Formula	Space group	Theory	Result
Hf6SnBi	Pm-3	r2SCAN	mean Bader charge (Hf) 0.50 e; mean Bader charge (Sn) -1.56 e; mean Bader charge (Bi) -1.47 e
Ba2SrAl2Sb4	C2/m	r2SCAN+rVV10	mean Bader charge (Ba) 1.32 e; mean Bader charge (Sr) 1.39 e; mean Bader charge (Al) 1.58 e; mean Bader charge (Sb) -1.79 e
Co4ErB4	P42/nmc	r2SCAN	mean Bader charge (Er) 1.71 e; mean Bader charge (Co) -0.01 e; mean Bader charge (B) -0.42 e
InZnPdIr	F-43m	r2SCAN	mean Bader charge (Ir) -0.98 e; mean Bader charge (Pd) -0.40 e; mean Bader charge (Zn) 0.55 e; mean Bader charge (In) 0.83 e
Fe2Pt9In	P4/mmm	r2SCAN	mean Bader charge (Fe) 1.06 e; mean Bader charge (Pt) -0.36 e; mean Bader charge (In) 1.12 e
YLa3Rb4S8	R-3m	r2SCAN+rVV10	mean Bader charge (Rb) 0.80 e; mean Bader charge (La) 1.92 e; mean Bader charge (Y) 2.05 e; mean Bader charge (S) -1.38 e
Sr5Ca4	I4/mmm	r2SCAN	mean Bader charge (Sr) 0.57 e; mean Bader charge (Ca) -0.72 e
LaRhIn	P-62m	r2SCAN	mean Bader charge (La) 1.39 e; mean Bader charge (Rh) -1.33 e; mean Bader charge (In) -0.06 e